DFT results

Compound, Symmetry, System, Method, Remark, Result
InGaTe₂, P4/mmm, -, PBEsol, doubtful, density of states within about 0.2 eV of the Fermi level 0.451 states/eV per atom; mean Fermi velocity 7.934 10⁵ m/s
ZrTaCN, P4/mmm, -, r2SCAN, -, "density of states within about 0.2 eV of the Fermi level 0.304 states/eV per atom; mean Fermi velocity 9.330 10⁵ m/s; Drude plasma energy (mean over directions) 7.902 eV; Drude plasma energy (in the basal plane) 7.678 eV; Drude plasma energy (along c) 8.333 eV; resistivity times mean free path, ρλ (mean over directions) 7.479 10⁻¹⁶ Ω m²"
CuCd, P4/mmm, on the lattice of PdCd, MS2, -, density of states within about 0.2 eV of the Fermi level 0.272 states/eV per atom
MoPt, Pmma, +1.5% biaxial strain in the (010) plane, PBE, -, "density of states within about 0.2 eV of the Fermi level 0.751 states/eV per atom; mean Fermi velocity 3.762 10⁵ m/s; energy relative to the unstrained cell 12.34 meV/atom; mean in-plane stress, positive in tension 8.407 GPa"